tetragonal Hf₃Sr₄O₁₀ in I4/mmm, tetragonal by LDA (remark: doubtful: it includes the strain energy of another functional's geometry) → enthalpy of formation -3.8 eV/atom
monoclinic Al₂Ga₃InFe₆ in Cm, monoclinic by r2SCAN (remark: doubtful) → enthalpy of formation 0.0 eV/atom
orthorhombic In₇N₂PAs₄ in Imm2, orthorhombic by optPBE-vdW → enthalpy of formation 0.0 eV/atom
La3MnAlS7 in P63, spins ferromagnetic by TM (remark: doubtful: it includes the strain energy of another functional's geometry) → enthalpy of formation -1.9 eV/atom
monoclinic WHfSiGe in P2₁/m, monoclinic by PBEsol+SOC (remark: doubtful: it includes the strain energy of another functional's geometry) → enthalpy of formation -0.3 eV/atom
monoclinic Ni₂BC in Cc, monoclinic by PBEsol → enthalpy of formation 0.1 eV/atom
trigonal Zr₂Al₂BaO₈ in P3̄, trigonal by r2SCAN → enthalpy of formation -3.4 eV/atom
triclinic C₁₂H₁₀Cl₂CdN₂O₄ in P1̄, triclinic by r2SCAN+D3(BJ) → enthalpy of formation -0.5 eV/atom
CaAuAs in P4/nmm by mBEEF → enthalpy of formation -0.8 eV/atom
triclinic Fe₃As₂O₈ in P1̄, triclinic by PBEsol → enthalpy of formation -1.1 eV/atom
tetragonal ordered Hg₀.₆Zn₀.₄S in I4̄m2, tetragonal by PBEsol → enthalpy of formation -0.4 eV/atom
tetragonal ordered Cs₁.₅Rb₀.₅Se in I4̄2d, tetragonal by PBEsol → enthalpy of formation -1.1 eV/atom
tetragonal SnIn₂ZnAs₄ in I4̄2m, tetragonal by HSE06 → enthalpy of formation -0.3 eV/atom
Pb3Zn2Te5 in R-3m by optPBE-vdW (remark: doubtful: it includes the strain energy of another functional's geometry) → enthalpy of formation -0.3 eV/atom
rhombohedral ordered Mg₀.₅Hg₀.₅Se₀.₂₅Te₀.₇₅ in R3m, rhombohedral by r2SCAN → enthalpy of formation -0.6 eV/atom
monoclinic Au₆PdHf in C2/m, monoclinic, ordered C2/m structure with 83% unlike-atom pairs by PBEsol → enthalpy of formation -0.3 eV/atom